Calculated properties

| Compound | Space group | Functional | Bulk modulus [GPa] |
|---|---|---|---|
| TlSrFCl2 | P2_1/m, monoclinic | rVV10 | 22 |
| CaMgGe | F-43m, cubic | PET-OMAD-S (machine-learned potential) | 46 |
| Cd3N2 | P6_3/mmc, hexagonal | DFT-PBEsol | 108 |
| HfZrSnS6 | Cm, monoclinic | SevenNet-l3i5+D3(BJ) (machine-learned potential) | 42 |
| CaAuCu4 | F-43m | PET-MAD-S 1.6 (machine-learned potential) | 87 |
| LiZrPtGa | F-43m, cubic | DFT-PBEsol | 143 |
| PbSbO2I | Cmcm, orthorhombic | MACE-MPA-0+D3(BJ) (machine-learned potential) | 48 |
| I2BrF | C2/m, monoclinic | PET-MAD-S 1.6+D3(BJ) (machine-learned potential) | 8 |
| CsRbThBaS4 | P2/m | MACE-MPA-0 (machine-learned potential) | 34 |
| B2PN | R3m, rhombohedral | PET-OMAD-S (machine-learned potential) | 219 |
| Mg2SbAs3 | C2 | HSE12s | 39 |
| WRu2Ni | P4/mmm, tetragonal | MACE-MPA-0 (machine-learned potential) | 317 |